First-principles data

| Formula | System | Functional | Remark | Result |
|---|---|---|---|---|
| the reaction Mo(CH3C(O)CHC(CH2)O)* → Mo* + CH3C(O)CHC(CH2)O* on Mo(111) | - | harmonic transition-state theory on rev-vdW-DF2 | this method missed its lab check on barriers; the barrier may be far too high, as the path may not begin at the reactant's lowest pose | log10 k_f(200 °C) in s⁻¹ 8.9; log10 k_f(300 °C) in s⁻¹ 9.7; log10 k_f(400 °C) in s⁻¹ 10.3; log10 of the reverse rate coefficient in s⁻¹ per surface site at 300 °C, for unit coverages of the reacting species 10.5 |
| surface reaction CH3CH2OH(ads) → CH3CH2O(ads) + H(ads) on Ru(0001) precovered with 1.9 ethylcyclopentadienyl groups per nm² | surface cell area 1.59 nm² | harmonic transition-state theory on optB88-vdW//rev-vdW-DF2 | the same calculation in rev-vdW-DF2 missed its lab check on clean surfaces' barriers | log10 k_f(200 °C) in s⁻¹ 8.6; log10 k_f(300 °C) in s⁻¹ 9.4; log10 k_f(400 °C) in s⁻¹ 10.0; log10 of the reverse rate coefficient in s⁻¹ per surface site at 300 °C, for unit coverages of the reacting species 2.1 |
| reaction TaCp(CO)3* → Ta(CO)3* + (Cp)* on Si-terminated TaSi2(10-12) | - | harmonic transition-state theory on RPBE//rev-vdW-DF2 | the surface itself rearranges; the barrier may be far too high, as the path may not begin at the reactant's lowest pose; no saddle was found on the path | log10 k_f(200 °C) in s⁻¹ -1.7; log10 k_f(300 °C) in s⁻¹ 1.2; log10 k_f(400 °C) in s⁻¹ 3.3; log10 of the reverse rate coefficient in s⁻¹ per surface site at 300 °C, for unit coverages of the reacting species -0.8 |
| reaction Ti(N(CH3)2)2(NH)Cl2* → Ti(N(CH3)2)2(HCl)NCl* on N/Ti-terminated TiN(100) | - | harmonic transition-state theory on r2SCAN+rVV10//rev-vdW-DF2 | the same calculation in rev-vdW-DF2 missed its lab check on barriers | log10 k_f(200 °C) in s⁻¹ -6.7; log10 k_f(300 °C) in s⁻¹ -3.1; log10 k_f(400 °C) in s⁻¹ -0.6; log10(k_−1/s⁻¹), reverse step, T = 300 °C 11.8 |
| the reaction SiH3SiH* → SiH3* + SiH* on Si-terminated C54-TiSi2(111) | - | harmonic transition-state theory on RPBE//rev-vdW-DF2 | the saddle has no imaginary mode on a rigid slab | log10 k_f(200 °C) in s⁻¹ 6.5; log10 k_f(300 °C) in s⁻¹ 7.3; log10 k_f(400 °C) in s⁻¹ 8.0; log10 of the reverse rate coefficient in s⁻¹ per surface site at 300 °C, for unit coverages of the reacting species 9.6 |
| CH2CHCC(ads) → CHCHCC(ads) + H(ads) on RhAl(110) with mixed Al/Rh termination | - | harmonic transition-state theory on r2SCAN+rVV10//rev-vdW-DF2 | the same calculation in rev-vdW-DF2 missed its lab check on barriers | log10 k_f(200 °C) in s⁻¹ 8.6; log10 k_f(300 °C) in s⁻¹ 9.2; log10 k_f(400 °C) in s⁻¹ 9.7; log10 of the reverse rate coefficient in s⁻¹ per surface site at 300 °C, for unit coverages of the reacting species 7.5 |
| CF3* dissociation to CF2* + F* at the (211) surface of rhodium | - | harmonic transition-state theory on RPBE//rev-vdW-DF2 | - | log10 k_f(200 °C) in s⁻¹ 10.4; log10 k_f(300 °C) in s⁻¹ 10.9; log10 k_f(400 °C) in s⁻¹ 11.2; log10 of the reverse rate coefficient in s⁻¹ per surface site at 300 °C, for unit coverages of the reacting species 4.2 |
| the reaction Ir(cyclo[CCHCHCHCH])(C2H4)2* → Ir(C2H4)2* + cyclo[CCHCHCHCH]* on Ir(211) | - | harmonic transition-state theory on rev-vdW-DF2 | this method missed its lab check on barriers; the barrier may be too low, as DFT didn't follow the whole path | log10 k_f(200 °C) in s⁻¹ 5.7; log10 k_f(300 °C) in s⁻¹ 6.9; log10 k_f(400 °C) in s⁻¹ 7.7; log10 of the reverse rate coefficient in s⁻¹ per surface site at 300 °C, for unit coverages of the reacting species 7.0 |
| AlH2(CH2CHCH2)* → AlH2* + CH2CHCH2* on Al/Ni-terminated NiAl(110) | - | harmonic transition-state theory on rev-vdW-DF2 | this method missed its lab check on barriers | log10 k_f(200 °C) in s⁻¹ 6.5; log10 k_f(300 °C) in s⁻¹ 7.4; log10 k_f(400 °C) in s⁻¹ 8.1; log10 of the reverse rate coefficient in s⁻¹ per surface site at 300 °C, for unit coverages of the reacting species 9.8; log10 of the fraction of gas-phase collisions with the surface that lead to reaction at 300 °C 0.0 |
| reaction W((CH3)3CN)2(N(CH3)2)2* + H* → W((CH3)3CN)2(N(CH3)2)* + HN(CH3)2* on W(110) | - | harmonic transition-state theory on r2SCAN+rVV10//rev-vdW-DF2 | the same calculation in rev-vdW-DF2 missed its lab check on barriers | log10 of the site-normalized forward rate constant in s⁻¹ at unit coverages, 200 °C -2.5; log10 of the site-normalized forward rate constant in s⁻¹ at unit coverages, 300 °C 0.4; log10 of the site-normalized forward rate constant in s⁻¹ at unit coverages, 400 °C 2.5; log10 of the reverse rate coefficient in s⁻¹ per surface site at 300 °C, for unit coverages of the reacting species -1.9 |
| decomposition of surface-bound Cu(CH3C(O)CHC(CH2)O) to adsorbed Cu and adsorbed CH3C(O)CHC(CH2)O on copper (111) | - | harmonic transition-state theory on r2SCAN+rVV10//rev-vdW-DF2 | the same calculation in rev-vdW-DF2 missed its lab check on barriers | log10 k_f(200 °C) in s⁻¹ 6.2; log10 k_f(300 °C) in s⁻¹ 7.4; log10 k_f(400 °C) in s⁻¹ 8.2; log10 of the reverse rate coefficient in s⁻¹ per surface site at 300 °C, for unit coverages of the reacting species 10.8 |
| reaction Ti(CH2)* → Ti* + CH2* on Al-terminated γ-TiAl(110) | - | harmonic transition-state theory on r2SCAN+rVV10//rev-vdW-DF2 | the same calculation in rev-vdW-DF2 missed its lab check on barriers; the saddle has no imaginary mode on a rigid slab; the energy of spin polarization is rev-vdW-DF2's; the barrier may be too low, as DFT didn't follow the whole path; the slab's lower magnetic state isn't used | log10 k_f(200 °C) in s⁻¹ 2.1; log10 k_f(300 °C) in s⁻¹ 4.0; log10 k_f(400 °C) in s⁻¹ 5.4 |